{"compound": "hexagonal CrY6Te2", "space_group": "P-62m", "method": "r²SCAN+rVV10", "4d orbital population per Y atom (occupied states)": 2.2, "E_F-referenced center of mass of the occupied Y 4d partial DOS [eV]": -1.47, "3d orbital population per Cr atom (occupied states)": 4.9, "E_F-referenced center of mass of the occupied Cr 3d partial DOS [eV]": -1.94, "5s orbital population per Te atom (occupied states)": 1.6, "E_F-referenced center of mass of the occupied Te 5s partial DOS [eV]": -12.59}